Simulation summary

| compound | symmetry | case | functional | remark | result |
|---|---|---|---|---|---|
| Ga-for-Zn substitution at the (10-10) 180° domain wall of wurtzite-structure ZnO | - | the zigzag inversion boundary IDB*, charge +1, one defect per 101 Å² of wall, wall moving held flat | LDA on r2SCAN+rVV10 geometries | not checked against measurements | domain-wall motion barrier without the defect, for the same wall area 1.590 eV |
| rutile SnO2 | P42/mnm | Mg on Sn's site, charge 0, spin 1, about C2v symmetry, nucleus: Sn with 6 O at 2.01 to 2.15 Å, 2.15 Å from the atom with the most spin, mean of 2 alike | hybrid DFT (HSE06) | the isotropic part lacks core polarization | A(¹¹⁹Sn) principal value (smallest in magnitude) 68.3 MHz; intermediate-magnitude principal value of the ¹¹⁹Sn hyperfine tensor 70.1 MHz; largest-magnitude ¹¹⁹Sn A-tensor principal component 77.6 MHz |